{"compound": "S₇Se₃Sn₄Zr", "space_group": "P3m1", "system": "selenium-site arsenic (site 1 of 3), 1 in 9", "method": "MS0", "remark": "doubtful: the moment doesn't fit the electron count, so bands are partly filled on this k-mesh", "net spin magnetic moment per cell [μ_B]": 0.756, "maximum site-projected spin moment [μ_B]": 0.151}